Simulation summary

β-Ga2O3(010), bare and reconstructed, recoil ejection of O from the surface, velocity given to the outermost O atom at 50° from the outward normal, random unshadowed azimuth, O-Ga bonds to the surface: 2, 1.37 nm² cell, T = 0 K / DFT-r2SCAN / mean length of its O-Ga bonds to the surface (before the kick): 1.83 Å / Bader charge of the kicked O (before the kick): -1.18 e / mean Bader charge of the Ga bonded to it (before the kick): 1.87 e